{"compound": "CaPdAuP2", "space_group": "I-4m2", "method": "HSE06", "formation energy per atom [eV/atom]": -0.70}
{"compound": "orthorhombic Ta-Au compound TaAu", "space_group": "Pmmn", "method": "LDA", "formation energy per atom [eV/atom]": -0.13}
{"compound": "Be2Sn2PAs3", "space_group": "C2", "method": "rMS-RPBEl", "formation energy per atom [eV/atom]": -0.22}
{"compound": "orthorhombic strontium gold magnesium germanide SrAu2MgGe", "space_group": "Imm2", "method": "PBEsol", "formation energy per atom [eV/atom]": -0.58}
{"compound": "orthorhombic Y-Pt-Cu compound YPt2Cu3", "space_group": "Imm2", "method": "HSE06", "formation energy per atom [eV/atom]": -0.65}
{"compound": "Hf3ZrIr4As4", "space_group": "P-43m", "method": "AM05", "formation energy per atom [eV/atom]": -0.89}
{"compound": "monoclinic tin lead oxide SnPb2O6", "space_group": "C2/m", "method": "LDA", "remark": "doubtful: it includes the strain energy of another functional's geometry", "formation energy per atom [eV/atom]": -1.42}
{"compound": "tetragonal W-Co compound W2Co", "space_group": "I4/mcm", "method": "MACE-MPA-0 (machine-learned potential)", "formation energy per atom [eV/atom]": 0.01}
{"compound": "tetragonal W2GeSi3", "space_group": "P4/mmm", "method": "PBEsol", "formation energy per atom [eV/atom]": -0.32}
{"compound": "Ag4Sn2Se3STe2", "space_group": "P1", "method": "r²SCAN", "formation energy per atom [eV/atom]": -0.24}
{"compound": "β-CuCNS", "space_group": "R3m", "method": "PBEsol", "formation energy per atom [eV/atom]": 0.14}
{"compound": "SiGe3", "space_group": "R-3m", "method": "PBEsol+SOC", "remark": "doubtful: it includes the strain energy of another functional's geometry", "formation energy per atom [eV/atom]": 0.01}
{"compound": "tetragonal titanium tungsten carbide Ti4WC4", "space_group": "I4/m", "method": "PET-OMat-S (machine-learned potential)", "formation energy per atom [eV/atom]": -0.75}
{"compound": "hexagonal Mg-Sn compound MgSn2", "space_group": "P-62m", "method": "HSE06", "remark": "doubtful: it includes the strain energy of another functional's geometry", "formation energy per atom [eV/atom]": 0.05}
{"compound": "rhombohedral radium palladium chloride RaPdCl6", "space_group": "R-3m", "method": "PBEsol", "formation energy per atom [eV/atom]": -1.25}
{"compound": "orthorhombic W-Mo-Ru-Ni compound WMoRuNi", "space_group": "Pmm2", "method": "HSE06", "formation energy per atom [eV/atom]": 0.14}
{"compound": "monoclinic molybdenum phosphide MoP4", "space_group": "C2/c", "method": "PET-MAD-S 1.6 (machine-learned potential)", "formation energy per atom [eV/atom]": -0.39}
{"compound": "cubic Ti-Cu-Zn compound TiCu2Zn", "space_group": "Fm-3m", "method": "HSE06", "remark": "doubtful: it includes the strain energy of another functional's geometry", "formation energy per atom [eV/atom]": -0.14}
{"compound": "rhombohedral niobium tin sulfide NbSn2S6", "space_group": "R-3", "method": "r2SCAN+rVV10", "remark": "doubtful: it includes the strain energy of another functional's geometry", "formation energy per atom [eV/atom]": -0.73}
{"compound": "triclinic CaMgTl2Br5Cl", "space_group": "P1", "method": "PBEsol", "formation energy per atom [eV/atom]": -1.53}
{"compound": "trigonal TiPtS3Se", "space_group": "P3m1", "method": "optB88-vdW", "formation energy per atom [eV/atom]": -0.66}
{"compound": "Ba3Hf3Sb2P4", "space_group": "P-1", "method": "r2SCAN+SOC", "remark": "doubtful: it includes the strain energy of another functional's geometry", "formation energy per atom [eV/atom]": -1.16}
{"compound": "monoclinic lutetium yttrium oxide LuYO3", "space_group": "P21/m", "method": "PBEsol", "formation energy per atom [eV/atom]": -3.44}
{"compound": "InAl2PAs2", "space_group": "Immm", "method": "LDA", "formation energy per atom [eV/atom]": -0.21}
{"compound": "hexagonal Ti4N2PAs", "space_group": "P-6m2", "method": "MACE-MPA-0 (machine-learned potential)", "formation energy per atom [eV/atom]": -1.37}
{"compound": "hexagonal yttrium platinum phosphide YPtP", "space_group": "P-6m2", "method": "RPA@r2SCAN", "formation energy per atom [eV/atom]": -1.44}
{"compound": "tetragonal BiAlO2S", "space_group": "P4mm", "method": "HSE06", "formation energy per atom [eV/atom]": -1.68}
{"compound": "orthorhombic In2S2Se", "space_group": "Immm", "method": "PBEsol", "formation energy per atom [eV/atom]": -0.48}
{"compound": "PdNb2S6", "space_group": "C2/m", "method": "optB86b-vdW", "remark": "doubtful: it includes the strain energy of another functional's geometry", "formation energy per atom [eV/atom]": -1.00}
{"compound": "monoclinic tantalum selenide Ta2Se5", "space_group": "C2/m", "method": "MACE-MPA-0 (machine-learned potential)", "remark": "doubtful: it relaxed to a cell whose proportions differ from the given one's by over 8%", "formation energy per atom [eV/atom]": -0.44}
{"compound": "HfTaW2C4", "space_group": "Cmmm", "method": "PBEsol", "formation energy per atom [eV/atom]": -0.35}
{"compound": "monoclinic tantalum niobium sulfide TaNb3S8", "space_group": "C2/m", "method": "LDA", "formation energy per atom [eV/atom]": -1.40}